First-principles data

At the DFT (r2SCAN) level, diffusion of the Ni vacancy along the (111) twin boundary in MnP-type NiSi (remark: not checked against measurements) shows an energy of the defect at the boundary minus that of the same defect in bulk NiSi of -0.32 eV.